According to HSE06, MoW3Se12 (R-3) has a computed electronic band gap of 0.00 eV.
At the SCAN+rVV10 level, ZrRhSb (F-43m, no. 216) (+1.5% biaxial strain in the (110) plane) shows a computed electronic band gap of 1.24 eV.
According to r2SCAN+D3(BJ)-ATM, Si5C3 (R3m) has a computed electronic band gap of 0.00 eV.
In the lab, unstrained AlPO4 (phase not stated) shows an optical gap of 8.1 eV. At the HSE12 level, AlPO4 (Cmmm) (on the lattice of AlAsO4) shows a computed electronic band gap of 4.19 eV.
At the MS-B86bl level, MnFe7N2 (I4/mmm, no. 139) shows a computed electronic band gap of 0.00 eV.
At the HISS level, Cu3AlS4 (I-42m, no. 121) (+0.75% uniaxial strain along [001]) shows a computed electronic band gap of 0.00 eV.
Experimentally, InP (phase not stated) has a band gap of 1.35 eV (p-type layer). At the HSE06 level, InP (P42/mnm, no. 136) shows a computed electronic band gap of 1.53 eV.
At the TASK level, Ca3Cu2Zn2P4 (P-3m1) (-4.5% uniaxial strain along [0001], other dimensions held) shows a computed electronic band gap of 0.63 eV.